When rhombohedral Fr4CdP2 (R-3m) is calculated with PET-MAD-S 1.6 (machine-learned potential), the shear modulus (Hill average) is 4.09 GPa, the Young's modulus (Hill average) is 11.34 GPa, the elastic constant C11 is 26.02 GPa, the elastic constant C12 is 12.77 GPa, the elastic constant C13 is 9.43 GPa and the elastic constant C33 is 33.71 GPa.
When orthorhombic FeCoO4 (Imm2) is calculated with MACE-MPA-0 (machine-learned potential), the shear modulus (Hill average) is 51.72 GPa, the Young's modulus (Hill average) is 135.1 GPa, the Poisson's ratio (Hill average) is 0.306, the longitudinal speed of sound in a polycrystal is 6.085 km/s, the transverse speed of sound in a polycrystal is 3.218 km/s and the elastic Debye temperature is 498.6 K.
When monoclinic MgVI4 (P2/m) is calculated with rev-vdW-DF2, the shear modulus (Hill average) is 11.50 GPa, the Young's modulus (Hill average) is 28.83 GPa, the largest spin moment on one atom is 2.604 μB and the Poisson's ratio (Hill average) is 0.254.
We ran SevenNet-l3i5 (machine-learned potential) on tetragonal Pb2RuTaO6 (P4/mmm) and found that its shear modulus (Hill average) is 66.06 GPa, its Young's modulus (Hill average) is 174.9 GPa, its elastic constant C11 is 296.0 GPa, its elastic constant C12 is 97.10 GPa, its elastic constant C13 is 102.6 GPa and its elastic constant C33 is 293.1 GPa.
When rhombohedral Rh3Te2 (R32) is calculated with PET-OMat-S (machine-learned potential), the shear modulus (Hill average) is 27.70 GPa, the Young's modulus (Hill average) is 76.40 GPa, the elastic constant C11 is 167.8 GPa, the elastic constant C12 is 122.9 GPa, the elastic constant C13 is 65.15 GPa and the elastic constant C33 is 134.9 GPa.
When triclinic CsHg (P-1) is calculated with MACE-MPA-0 (machine-learned potential), the shear modulus (Hill average) is 2.49 GPa, the Young's modulus (Hill average) is 6.44 GPa, the Poisson's ratio (Hill average) is 0.294, the longitudinal speed of sound in a polycrystal is 1.266 km/s, the transverse speed of sound in a polycrystal is 0.684 km/s and the elastic Debye temperature is 60.87 K.
When Cd2Zn2SSe3 (P3m1) is calculated with Stillinger-Weber (force field), the shear modulus (Hill average) is 33.60 GPa, the Young's modulus (Hill average) is 85.77 GPa, the elastic constant C11 is 115.7 GPa, the elastic constant C12 is 42.87 GPa, the elastic constant C13 is 37.00 GPa and the elastic constant C33 is 110.7 GPa.
When Sr3Cd2SnGe (C2/m) is calculated with PET-OMat-S (machine-learned potential), the shear modulus (Hill average) is 14.00 GPa, the Young's modulus (Hill average) is 36.42 GPa, the highest zone-centre vibration of the computed cell is 166.1 cm⁻¹, the energy relative to the Imm2 order is -1.244 meV/atom, the Poisson's ratio (Hill average) is 0.301 and the longitudinal speed of sound in a polycrystal is 3.151 km/s.
We ran PET-OMat-S (machine-learned potential) on orthorhombic Cu2GaAlSe4 (Aem2) and found that its shear modulus (Hill average) is 25.67 GPa, its Young's modulus (Hill average) is 67.36 GPa, its highest zone-centre vibration of the computed cell is 370.9 cm⁻¹, its energy relative to the I-42m order is 24.94 meV/atom, its Poisson's ratio (Hill average) is 0.312 and its longitudinal speed of sound in a polycrystal is 4.347 km/s.
We ran PET-MAD-S 1.6 (machine-learned potential) on Hf6GeAs2 (P-62m) (P-62m order with 42% unlike pairs) and found that its shear modulus (Hill average) is 63.82 GPa, its Young's modulus (Hill average) is 164.8 GPa, its elastic constant C11 is 214.3 GPa, its elastic constant C12 is 86.65 GPa, its elastic constant C13 is 102.1 GPa and its elastic constant C33 is 176.3 GPa.
When tetragonal Mn3Au4In (I4/mmm) is calculated with MACE-MPA-0 (machine-learned potential) (remark: not the ground state), the shear modulus (Hill average) is 22.52 GPa, the Young's modulus (Hill average) is 62.95 GPa, the elastic constant C11 is 150.9 GPa, the elastic constant C12 is 56.49 GPa, the elastic constant C13 is 98.97 GPa and the elastic constant C33 is 112.4 GPa.
We ran PET-OMat-S (machine-learned potential) on Co2FeSi (Fm-3m) and found that its shear modulus (Hill average) is 66.03 GPa, its Young's modulus (Hill average) is 177.1 GPa, its elastic constant C11 is 221.0 GPa, its elastic constant C12 is 167.7 GPa, its elastic constant C44 is 119.1 GPa and its Poisson's ratio (Hill average) is 0.341.
We ran MACE-MPA-0 (machine-learned potential) on LaHfSbO6 (P312) and found that its shear modulus (Hill average) is 54.58 GPa, its Young's modulus (Hill average) is 142.4 GPa, its elastic constant C11 is 236.9 GPa, its elastic constant C12 is 107.0 GPa, its elastic constant C13 is 80.13 GPa and its elastic constant C33 is 137.3 GPa.
When Nb2Ag (P4/nmm) is calculated with SevenNet-l3i5 (machine-learned potential), the shear modulus (Hill average) is 34.62 GPa, the Young's modulus (Hill average) is 95.43 GPa, the elastic constant C11 is 152.3 GPa, the elastic constant C12 is 124.8 GPa, the elastic constant C13 is 109.5 GPa and the elastic constant C33 is 184.3 GPa.
We ran PET-OMat-S (machine-learned potential) on monoclinic CdSbP (C2) and found that its shear modulus (Hill average) is 17.61 GPa, its Young's modulus (Hill average) is 44.35 GPa, its Poisson's ratio (Hill average) is 0.259, its longitudinal speed of sound in a polycrystal is 3.194 km/s, its transverse speed of sound in a polycrystal is 1.821 km/s and its elastic Debye temperature is 199.3 K.
We ran MACE-MPA-0 (machine-learned potential) on monoclinic FeInO4 (P21/c) and found that its shear modulus (Hill average) is 49.95 GPa, its Young's modulus (Hill average) is 132.2 GPa, its Poisson's ratio (Hill average) is 0.323, its longitudinal speed of sound in a polycrystal is 5.892 km/s, its transverse speed of sound in a polycrystal is 3.010 km/s and its elastic Debye temperature is 441.3 K.